TASK run on V_Si near the SiO2/4H-SiC(1-100) interface, 1.1 Å into 4H-SiC from interface 2, site bonded to 3 C + 1 O (remark: one site in one model; shallow levels aren't counted; the defect moves or rebonds away from this site; includes a wider rearrangement of the stack; its rebonding leaves an atom further out short of a bond; a broken-symmetry spin state) finished: most stable defect charge state at the valence-band edge of 4H-SiC = 2 e, most stable charge state when EF lies at the CBM of 4H-SiC = -3 e